With Boltzmann equation in r²SCAN, we obtain for GaO (space group Imm2) a fraction of the phonon thermal conductivity carried by interband tunneling at 300 K (r2SCAN BTE) of 0.20 %, a r2SCAN Boltzmann-transport lattice thermal conductivity anisotropy (highest/lowest direction) at 300 K of 1.89, a minimum principal component of κ<sub>ph</sub>(300 K) from the BTE at the r²SCAN level of 22.82 W/m·K, a mean relative phonon linewidth at 300 K (BTE, r2SCAN) of 0.77 % and an average lattice thermal conductivity at 300 K (r2SCAN) of 32.7 W/m·K.

Calculations on CuGa3As2Te2 (space group P-4m2) with Boltzmann equation in r²SCAN yield a fraction of the phonon thermal conductivity carried by interband tunneling at 300 K (r2SCAN BTE) of 0.42 %, a r2SCAN Boltzmann-transport lattice thermal conductivity anisotropy (highest/lowest direction) at 300 K of 1.63, a minimum principal component of κ<sub>ph</sub>(300 K) from the BTE at the r²SCAN level of 9.34 W/m·K, a mean relative phonon linewidth at 300 K (BTE, r2SCAN) of 0.69 % and an average lattice thermal conductivity at 300 K (r2SCAN) of 13.3 W/m·K.

Calculations on HfS<sub>2</sub>Br<sub>2</sub> (space group #12) with Boltzmann equation in r²SCAN+D4 yield a fraction of the phonon thermal conductivity carried by interband tunneling at 300 K (r2SCAN BTE) of 2.52 %, a r2SCAN BTE lattice thermal conductivity at 300 K, averaged over x, y and z of 3.55 W/m·K, a mean relative phonon linewidth at 300 K (dispersion-corrected r2SCAN) of 1.7 %, a minimum principal component of κ<sub>ph</sub>(300 K) from the BTE at the r²SCAN level of 0.64 W/m·K and a κ<sub>lat</sub> anisotropy (most conductive over least conductive direction) at T = 300 K in r2SCAN with a dispersion correction of 9.3.

With Boltzmann equation in r²SCAN, we obtain for Zn2SnGeP4 (space group I-4) a fraction of the phonon thermal conductivity carried by interband tunneling at 300 K (r2SCAN BTE) of 0.24 %, a r2SCAN Boltzmann-transport lattice thermal conductivity anisotropy (highest/lowest direction) at 300 K of 1.02, a minimum principal component of κ<sub>ph</sub>(300 K) from the BTE at the r²SCAN level of 31.99 W/m·K, a mean relative phonon linewidth at 300 K (BTE, r2SCAN) of 0.63 % and a r2SCAN BTE lattice thermal conductivity at 300 K, averaged over x, y and z of 32.48 W/m·K.

Calculations on AgCuCdSiSe<sub>4</sub> (space group #82) with Boltzmann equation in r²SCAN yield a fraction of the phonon thermal conductivity carried by interband tunneling at 300 K (r2SCAN BTE) of 9.71 %, a r2SCAN Boltzmann-transport lattice thermal conductivity anisotropy (highest/lowest direction) at 300 K of 1.21, a minimum principal component of κ<sub>ph</sub>(300 K) from the BTE at the r²SCAN level of 1.01 W/m·K, a mean relative phonon linewidth at 300 K (BTE, r2SCAN) of 4.29 % and a r2SCAN BTE lattice thermal conductivity at 300 K, averaged over x, y and z of 1.15 W/m·K.

With Boltzmann equation in r²SCAN+rVV10, we obtain for Cu<sub>2</sub>Al<sub>2</sub>Te<sub>3</sub>Se (space group #5) a fraction of the phonon thermal conductivity carried by interband tunneling at 300 K (r2SCAN BTE) of 0.78 %, a r2SCAN Boltzmann-transport lattice thermal conductivity anisotropy (highest/lowest direction) at 300 K of 1.09, a minimum principal component of κ<sub>ph</sub>(300 K) from the BTE at the r²SCAN level of 8.02 W/m·K, a mean relative phonon linewidth at 300 K (BTE, r2SCAN) of 1.31 % and a r2SCAN BTE lattice thermal conductivity at 300 K, averaged over x, y and z of 8.41 W/m·K.

With Boltzmann equation in r²SCAN, we obtain for monoclinic gallium sesquisulfide a fraction of the phonon thermal conductivity carried by interband tunneling at 300 K (r2SCAN BTE) of 1.17 %, a r2SCAN Boltzmann-transport lattice thermal conductivity anisotropy (highest/lowest direction) at 300 K of 1.68, a minimum principal component of κ<sub>ph</sub>(300 K) from the BTE at the r²SCAN level of 6.42 W/m·K, a mean relative phonon linewidth at 300 K (BTE, r2SCAN) of 1.02 % and a r2SCAN BTE lattice thermal conductivity at 300 K, averaged over x, y and z of 8.00 W/m·K.

With Boltzmann equation in r²SCAN+rVV10, we obtain for monoclinic zinc diarsenide a fraction of the phonon thermal conductivity carried by interband tunneling at 300 K (r2SCAN BTE) of 1.69 %, a r2SCAN Boltzmann-transport lattice thermal conductivity anisotropy (highest/lowest direction) at 300 K of 1.38, a minimum principal component of κ<sub>ph</sub>(300 K) from the BTE at the r²SCAN level of 9.33 W/m·K, a mean relative phonon linewidth at 300 K (BTE, r2SCAN) of 1.06 % and a r2SCAN BTE lattice thermal conductivity at 300 K, averaged over x, y and z of 10.73 W/m·K.